Computed values

- clean amorphous Al2O3, reaction aniline → NHPh* + H* (by N-H scission), 1.11 nm² periodic slab model: optB88-vdW//r²SCAN+rVV10 (remark: not checked against measurements; one patch of a glass that a learned potential made) final-state energy with products adsorbed, relative to reactants at infinite separation -1.73 eV